With r2SCAN shifted to the HSE06 gap, we obtain for Ca2YSbO6 (No. 148) a refractive index n (λ → ∞) of 1.86, an optical dielectric constant of 3.46, a RI at 589 nm of 1.89, a long-wavelength birefringence of 0.029, a birefringence at 589 nm of 0.031 and an Abbe coefficient of 46.